First-principles data

orthorhombic Au4 Cu1 Ga1 [Cmmm, No. 65] by DFT-PBEsol (remark: without LO-TO splitting) → highest zone-center phonon 182 cm⁻¹
orthorhombic Cd3 Te4 Zn1 [Amm2, No. 38], +3% strain along [100], no Poisson relaxation by DFT-HSE06 (remark: without LO-TO splitting) → highest zone-center phonon 155 cm⁻¹
orthorhombic copper metasilicate [Pmma, No. 51], biaxial ε∥ = +0.5%, (001) plane by HSE06+D3(BJ) (remark: not the ground state; without LO-TO splitting) → highest zone-center phonon 1120 cm⁻¹
monoclinic Cd1 Cu2 S1 Se3 Sn1 [Cm, No. 8] by MACE-MPA-0 (machine-learned potential) (remark: without LO-TO splitting) → highest zone-center phonon 283 cm⁻¹
tetragonal Mo3 Ta1 [P4/mmm, No. 123] by DFT-r2SCAN (remark: without LO-TO splitting) → highest zone-center phonon 258 cm⁻¹
MgLa2ZrO6 [R-3] by B3LYP (remark: without LO-TO splitting) → highest zone-center phonon 692 cm⁻¹
rhombohedral Cl6 Mg1 V1 [R-3, No. 148], with the lattice vectors of MgCrCl6 by DFT-r2SCAN (remark: without LO-TO splitting) → highest zone-center phonon 341 cm⁻¹
trigonal Ca2 In2 S5 [P-3m1, No. 164], biaxial ε∥ = -1.6%, (0001) plane by PET-MAD-S 1.6+D3(BJ) (machine-learned potential) (remark: without LO-TO splitting) → highest zone-center phonon 412 cm⁻¹